Calculated properties

| formula | symmetry | system | theory | remark | result |
|---|---|---|---|---|---|
| Sn single atom on a free-standing 1H-WS$_2$ monolayer with a single O-for-S substitution in the top S layer | - | - | HSE06+rVV10 on r2SCAN+rVV10 geometries | not checked against measurements; assumes that the spin changes freely | barrier to pass through the sheet from where it lands (from above) 6.54 eV; barrier to pass through the sheet from where it lands (from below) 6.46 eV |
| aqueous [PtCl(OH)3(H2O)2] | - | octahedral, singlet | ωB97M-V/SMD//B3LYP-D4 with no outer waters | - | HOMO energy -9.954 eV; LUMO energy (may be a diffuse state) -0.127 eV; continuum solvation energy -139.5 kJ/mol; dipole moment 6.73 D |
| dissociative electron ionisation of isolated Ni(C$_2$H$_4$)(CO)$_2$ (products: Ni(C$_2$H$_4$)(CO), CO⁺, 2 e⁻) | - | - | PBE0-D3(BJ)//ωB97X-D3(BJ) | not checked against measurements | thermochemical threshold energy at 0 K 15.66 eV |
| Si(100)-(2×1) with the dangling bond of every dimer atom saturated by one H | - | C atom (in C12H30HfN3; bonded to 2 H, N and C; one of 6 alike) of the adsorbed product of the step Si-H* + Hf(NEt2)4 → Si-Hf(NEt2)3* + HNEt2, adsorbate coverage of 0.85 per nm² | r2SCAN ΔSCF on r2SCAN+rVV10 geometries | not checked against measurements; the product may have lower forms | core-level C 1s binding-energy shift (relative to C bonded to 2 H, N and C in gaseous Hf(NEt2)4) 0.17 eV; initial-state part of the C 1s shift (relative to C bonded to 2 H, N and C in gaseous Hf(NEt2)4) 1.03 eV; final-state (screening) part of the C 1s shift (relative to C bonded to 2 H, N and C in gaseous Hf(NEt2)4) -0.86 eV |
| non-crystalline In–Ga–Zn oxide with [In]:[Ga]:[Zn] = 4:1:1 | - | In atom (with a share of the trapped electrons; neighbours O at 2.15, 2.21, 2.24 and 2.35 Å; nearest metal Ga at 2.71 Å; 4.44 Å from the defect) at an O vacancy holding one H (charge -1; as H on metal; the missing O was bonded to 2 In and 2 Ga; nearest metals Ga at 1.8 Å, Ga at 2.2 Å, In at 2.3 Å, In at 2.3 Å and Ga at 3.4 Å) | r2SCAN | such values missed their lab check, which had only other elements; a learned potential made the glass; the structure isn't a minimum in HSE06; it may ionize in a larger cell; metals trap two of the electrons, and in HSE06 such forms are almost never as stable as charge +1 | quadrupole coupling C_Q of ¹¹⁵In -226 MHz; field-gradient asymmetry η 0.63 |
| heavily tin-doped GaAs (F-43m, 1.4×10²¹ dopant atoms/cm³ on 6.25% of the gallium sites) | - | without spin-orbit coupling, periodic arrangement of neutral dopant atoms, undoped bulk r2SCAN cell dimensions | TASK on r2SCAN geometries | the same calculation in HSE06 missed its lab check | rise of the absorption edge (undoped host with as many electrons in rigid bands) 0.910 eV; optical effective mass (undoped host with as many electrons in rigid bands) 0.239 m_e; unscreened plasma energy (undoped host with as many electrons in rigid bands) 2.82 eV |
| P-doped 2H-MoTe$_2$ (P63/mmc, 6.25% of Te sites substituted, 1.6×10²¹ cm⁻³) | - | layered bulk crystal, periodic neutral dopants, pristine r2SCAN+rVV10 cell, no SOC | TASK on r2SCAN+rVV10 geometries | not checked against measurements; its carriers are neither clearly free nor bound | shift on doping of the lowest level into which the conduction band edge splits -0.041 eV; spectral weight of the lowest level into which the conduction band edge splits 18 %; shift on doping of the second-lowest level into which the conduction band edge splits 0.076 eV; spectral weight of the second-lowest level into which the conduction band edge splits 8 %; shift on doping of the third-lowest level into which the conduction band edge splits 0.124 eV; spectral weight of the third-lowest level into which the conduction band edge splits 63 % |
| Rh | - | diffusion of Rh-site Nb via Rh vacancies, path: the lowest for long-range travel | RPBE | - | migration barrier 1.74 eV |
| C | Fd-3m | interstitial Ru | r2SCAN with HSE06 band edges | a lower state may be missing; not converged with the cell's size; less sure for a partly filled d or f shell; the host's gap may be too narrow | transition level above valence band (+1/0) 2.45 eV; transition level below conduction band (+1/0) 2.84 eV; transition level above valence band (0/-1) 3.77 eV; transition level below conduction band (0/-1) 1.53 eV |
| the transition state of the gas-phase ligand exchange Ir(MeCp)(chd) + AlCl3 → Ir(chd)Cl + Al(MeCp)Cl2 | - | singlet path, step 1 of 2; chd: 1,3-cyclohexadiene | ωB97X-D3(BJ) | - | Ir-C distance (bond that the reaction breaks) 2.17 Å; Ir-C Mayer bond order (bond that the reaction breaks) 1.33; Al-Cl distance (bond that the reaction breaks) 2.15 Å; Al-Cl Mayer bond order (bond that the reaction breaks) 0.98; Ir-Cl distance (bond that the reaction forms) 2.89 Å; Ir-Cl Mayer bond order (bond that the reaction forms) 0.17 |
| Si$_2$N$_2$O | #36 | ($\mathrm{C_{N}}$–$\mathrm{V_{O}}$) defect complex, charge +2, spin 1/2, about C1 symmetry, nucleus: Si with 1 O at 1.62 Å, 2 N at 1.72 Å and 1 C at 1.81 Å, 1.81 Å from the atom with the most spin | DD-PBE0 on HSE06 geometries | the isotropic part lacks core polarization | isotropic ²⁹Si hyperfine coupling a 36.9 MHz; axial ²⁹Si hyperfine coupling b (A∥ = a + 2b) -1.04 MHz |
| non-crystalline In–Ga–Zn oxide with [In]:[Ga]:[Zn] = 1:2:1 | - | Ga atom (bonded to 5 O; 2.43 Å from the defect) at interstitial H (charge +1; as a hydroxyl; nearest metals Ga at 2.4 Å, Ga at 2.4 Å, Zn at 2.4 Å, Ga at 2.7 Å and Zn at 2.8 Å) | r2SCAN | not checked against measurements; a learned potential made the glass; without the cell's charged background, about 0.2 eV higher per unit of positive charge; with the core hole its sign may differ | initial-state Ga 1s binding-energy shift (relative to its element's mean in the defect-free film) 0.10 eV; initial-state Ga 1s binding-energy shift (relative to the same atom without the defect) 0.29 eV |